gaseous PCl5⁻, doublet, anion of: phosphorus pentachloride; ωB97X-D3(BJ); shortest P-Cl distance (center to ligand): 2.047 Å; longest P-Cl distance (center to ligand): 2.213 Å; smallest Cl-P-Cl angle: 89 degrees; largest Cl-P-Cl angle: 169 degrees
gaseous PCl2(SH)⁻, doublet, anion of: dichloro(sulfanyl)phosphine; ωB97X-D3(BJ); shortest P-Cl distance (center to ligand): 2.286 Å; longest P-Cl distance (center to ligand): 2.487 Å; P-S distance: 2.106 Å; Cl-P-Cl angle: 177 degrees; smallest Cl-P-S angle: 87 degrees; largest Cl-P-S angle: 90 degrees